Formula  Space group  System  Method  Remark  Result  lab value
Pt<sub>2</sub>Al<sub>3</sub>  P-3m1, no. 164  tungsten at the aluminum position (11-fold site), substitution level 1/27  r²SCAN+rVV10  doubtful: it includes the strain energy of another functional's geometry  ΔE<sub>sub</sub> 3.58 eV  -
BaNi<sub>3</sub> (10-10) surface  P6<sub>3</sub>/mmc, no. 194  10.6-Å-thick slab  HSE06  -  calculated band gap 0.00 eV  -
Ca<sub>2</sub>Ga<sub>2</sub>O<sub>5</sub>  Ima2, no. 46  -  RS-DDH  -  calculated maximum bandgap in the neighbourhood of the Fermi energy 4.959 eV; calculated energy gap between occupied and unoccupied states 4.959 eV  -
TiAuAl  F-43m, no. 216  -  PET-OMat-S+D3(BJ) (machine-learned potential)  -  Voigt–Reuss–Hill shear modulus 57.21 GPa; VRH-averaged elastic modulus E 148.6 GPa; elastic tensor component C<sub>11</sub> 180.6 GPa; elastic tensor component C<sub>12</sub> 93.92 GPa; elastic tensor component C<sub>44</sub> 68.90 GPa; Poisson's ratio (Hill) 0.298  -
chalcopyrite zinc germanium arsenide  -  -  MS0  -  calculated maximum bandgap in the neighbourhood of the Fermi energy 0.524 eV; calculated energy gap between occupied and unoccupied states 0.524 eV  band gap = 1.15 eV
Zn4SSe2Te  R3m  (11-20) surface, 8.0 Å film  HSE06  -  calculated direct gap E<sub>g</sub>,dir 2.750 eV  -
In<sub>3</sub>Se<sub>4</sub> (110) surface  C2/m, no. 12  11.4-Å-thick slab  r2SCAN  -  DOS near E<sub>F</sub> (about ±0.2 eV) 0.237 states/eV per atom  -
ZnPS3  R-3  sheet, 2 layers  BEEF-vdW  -  electron affinity (EA) 4.39 eV  -
NbCo4Al  F-43m  Cd substituting for Al, 1 in 4  optB86b-vdW  doubtful: it includes the strain energy of another functional's geometry  ΔE<sub>sub</sub> 1.33 eV  -
Y<sub>2</sub>Sc<sub>5</sub>InN<sub>8</sub>  P4/mmm, no. 123  neutral vacancy on the nitrogen sublattice (next to 2 In, 2 Sc and 2 Y), 32-atom simulation cell, with respect to the elemental phases  HSE06  doubtful: it includes the strain energy of another functional's geometry  ΔE<sub>f</sub> 2.31 eV  -
CoCl3  P-31m  sheet, 3 layers  HSE06  -  ionisation energy 8.28 eV  -
Cs2TiBr5I  I4mm  neutral Cs vacancy, 36-atom cell, from the pure elements  PET-OMat-S+D3(BJ) (machine-learned potential)  -  ΔE<sub>f</sub> 4.32 eV  -
Ag4Au4Ga2Sb  C2/m  -  PBEsol  doubtful: the k-mesh, or the interpolation on it, may be too coarse  DOS near E<sub>F</sub> (about ±0.4 eV) 0.296 states/eV per atom  -
Rh<sub>2</sub>Pt<sub>4</sub>In<sub>5</sub>Sn<sub>3</sub>  Pm, no. 6  -  vdW-DF2  -  DOS near E<sub>F</sub> (about ±0.4 eV) 0.460 states/eV per atom  -
Sc3Ir2Ni  P4/mmm  -  HSE06  -  calculated band gap 0.00 eV  -
ordered Sc4PTe0.5Se0.5S2  C2/m, No. 12  -  PBEsol  -  DOS near E<sub>F</sub> (about ±0.4 eV) 0.453 states/eV per atom; Sc<sub>4</sub>PSeS<sub>2</sub>–Sc<sub>4</sub>PTeS<sub>2</sub> mixing energy (Imma endmembers as reference) -13.86 meV atom⁻¹  -
Sn4GeSe10  P-3m1  In substituting for Sn (site 2 of 2), 1 in 12  r²SCAN+D3(BJ)  -  ΔE<sub>sub</sub> 0.37 eV  -
Sr<sub>3</sub>BiS<sub>4</sub>  I4/mmm, no. 139  -  MACE-MPA-0 (machine-learned potential)  -  ΔH<sub>f</sub> -1.64 eV/atom  -
Ni<sub>2</sub>PtAuBi<sub>6</sub>  Pm, no. 6  -  SG4  -  average volume per atom 23.2 Å³/atom  -
Pd2AuZn3  P4/mmm  neutral Au-on-Pd antisite, 24-atom cell  LDA  -  DOS near E<sub>F</sub> (about ±0.4 eV) 0.302 states/eV per atom  -
AlSiP3  Pnma  (001) surface, 12.1 Å film  r2SCAN  -  surface energy 0.75 J/m2  -
Sc<sub>2</sub>InN  -  (10-10)-oriented film, film thickness ~14 Å, plane indexed on the ordered lattice, Al replacing the outermost In atoms  HISS  -  calculated band gap 0.00 eV  -
Ta<sub>3</sub>Nb<sub>2</sub>Se<sub>4</sub>  Cm, no. 8  -  r2SCAN  -  average volume per atom 18.7 Å³/atom  -
CaInO2Cl  C2/m  neutral Cl vacancy, 30-atom cell, from the pure elements  r2SCAN  -  ΔE<sub>f</sub> 4.49 eV  -